DFT results

- MgPd5Au2 (Pbam): r²SCAN partial DOS of Pd 4d states at EF per eV and Pd atom 0.79, partial DOS of Au 5d states at EF per eV and Au atom 0.13